Computed values

formula  system  theory  remark  result
F/a-Al₂O₃ at 7.2 F atoms nm⁻²  O atom (bonded to C) of intact adsorbed CO, adsorbed at an areal density of 0.90/nm²  r²SCAN ΔSCF on r²SCAN+rVV10 geometries  not checked against measurements; one small patch, and a learned potential made the glass; the surface is metastable, as it has a lower form  initial-state part of the O 1s shift (relative to O bonded to C in gaseous CO) 2.29 eV
hydroxylated α-cristobalite SiO₂(101) (single silanols, 4.9 OH/nm²)  O atom (in C9H24HfN3O3; bonded to O and C; accepting 2 H bonds from O) of the adsorbed product of the step O-Hf(NEtMe)3* + O3 → O-Hf(NEtMe)2(NMeCHMe-OOOH)* (earlier: Hf(NEtMe)4 binds at O-H and loses NEtMe as HNEtMe), adsorbed at an areal density of 0.61/nm²  r²SCAN ΔSCF on r²SCAN+rVV10 geometries  not checked against measurements; the product may have lower forms  initial-state part of the O 1s shift (relative to O bonded to O in gaseous O3) -0.94 eV
(0001)-oriented hexagonal La₂O₃ with a hydroxylated surface carrying 10.0 OH sites per nm²  O atom (in CH3O3S; bonded to S; accepting an H bond from O) of the adsorbed product of the step OH* + MeSO3H → O3SMe* + H2O, adsorbed at an areal density of 0.83/nm²  r²SCAN ΔSCF on r²SCAN+rVV10 geometries  not checked against measurements; one of several forms of this termination; the surface is metastable, as it has a lower form; the product may have lower forms  initial-state part of the O 1s shift (relative to O bonded to S in gaseous MeSO3H) -0.89 eV
hydroxylated monoclinic HfO2(-111), with 2.3 terminal OH and 2.3 bridging OH per nm²  surface O atom (bonded to H, O and Hf; donating an H bond to F; 0.2 Å below the adsorbate-free surface's top heavy atom) beside reacted XeF2 (split into Xe (on Hf) and 2 × F (on Hf)), coverage 0.76 per nm²  r²SCAN ΔSCF on r²SCAN+rVV10 geometries  its lab check passed, but had no case like this; other products may be lower  initial-state part of the O 1s shift (relative to the substrate's own line) 3.24 eV
nitrided SiO2 on Si(110)  O atom (bonded to 2 Si at 1.62 to 1.66 Å with an angle of 145°; 3.4 Å from the defect's centre; 0.5 Å into the amorphous SiO2 from the interface) at a Si dangling bond (backed by three Si, a centre of the Pb family) (charge 0; spin moment 1 μB; 1.0 Å into the Si from the interface) in a stack  PBEsol ΔSCF on HSE06 geometries  atoms' shifts narrowly missed their lab check; one small model of the interface  initial-state part of the O 1s shift (relative to the same atom without the defect) 0.01 eV; final-state (screening) part of the O 1s shift (relative to the same atom without the defect) -0.02 eV
non-crystalline InGaZnO₄ carrying 6.9 OH per nm² of surface  O atom (bonded to 2 O) of intact adsorbed O3, adsorbed at an areal density of 0.86/nm²  r²SCAN ΔSCF on r²SCAN+rVV10 geometries  not checked against measurements; one small patch, and a learned potential made the glass; the surface is metastable, as it has a lower form; a bond of the surface opens  initial-state part of the O 1s shift (relative to O bonded to 2 O in gaseous O3) -4.88 eV
ZnO  Mo_Zn, charge +4, atom: O with 1 Mo at 1.81 Å and 2 Zn at 2.17 Å, 1.8 Å from the defect  r²SCAN ΔSCF  such values missed their lab check  initial-state part of the O 1s shift (relative to the perfect crystal) 3.36 eV
bare Si₀.₅Ge₀.₅(100) in the p(2×2) buckled-dimer reconstruction  O atom (in ClMoO2; bonded to Mo, and to Si of the surface) of reacted MoO2Cl2 (split into ClMoO2 (on Ge and Si) and Cl (on Si)), adsorbed at an areal density of 0.82/nm²  r²SCAN ΔSCF on r²SCAN+rVV10 geometries  not checked against measurements; one random arrangement of the alloy; other products may be lower  initial-state part of the O 1s shift (relative to O bonded to Mo in gaseous MoO2Cl2) -0.33 eV